Calculated properties

| compound | space group | case | method | remark | result |
|---|---|---|---|---|---|
| Ca2Mg2Se3S | Amm2 | - | hybrid DFT (HSE06) | - | average distance d_avg from Se to the 5 nearest atoms 2.822 Å |
| tin carbide (SnC) | P3m1 | +1.6% (0001) biaxial strain | DFT (r2SCAN) | - | computed lowest direct bandgap 0.848 eV |
| 2H-niobium disulfide | - | +3% strain along [11-20], no Poisson relaxation | revTPSS | - | DOS within ~0.2 eV of EF 0.950 states/eV per atom |
| HfPtAg | I4mm | - | HISS | - | lowest zone-center optical phonon frequency (negative if imaginary) 118.9 cm⁻¹ |
| AlB2P3 | P3m1 | at 8 GPa | DFT (r2SCAN) | without LO-TO splitting | highest optical phonon frequency at Γ 796 cm⁻¹ |
| PdAl2 | Fm-3m | - | DFT-PBEsol | - | average volume per atom 17.0 A^3/atom |
| CuAgS4O10 | P-1 | - | MACE-MPA-0+D3(BJ) (machine-learned potential) | - | lowest zone-center optical phonon frequency (negative if imaginary) 34.83 cm⁻¹ |
| LaAuZn2Ga | F222 | - | DFT-PBEsol | - | average volume per atom 19.6 A^3/atom |